Simulation summary

Q: What does r²SCAN+rVV10 give for a film of tetragonal HfSiS(001) on tetragonal ZnSnP2(100)?
A: The shortest distance across is 2.15 Å and the interface dipole is 0.0783 eV.

Q: What does r²SCAN+rVV10 give for I4/mcm CuAl2(211) on Fm-3m LaP(100)?
A: The shortest distance across is 2.34 Å and the interface dipole is 0.707 eV.